ordered CdTe0.5S0.5 (space group #122) / r2SCAN+rVV10 / slope of ω(P) for the highest-energy phonon: 8.9 cm-1/GPa / Grüneisen constant of the highest-frequency vibration: 1.68 / smallest Gruneisen parameter of phonon modes at 50 cm-1 and above: -1.2 / bulk modulus B: 52 GPa